[RPBE] Co adatom (single) on Co(0001), top layer Co_3Al in composition (remark: the added element's arrangement is assumed): distance to the closest Co atom at the energetically most favorable site = 2.28 angstrom, height h at the preferred adsorption site, above the top atom of the clean surface = 1.42 angstrom, Bader partial charge at the energetically preferred site = 0.04 e, Hirshfeld spin moment (absolute value) of the adsorbed atom at its global-minimum adsorption site = 2.17 Bohr magnetons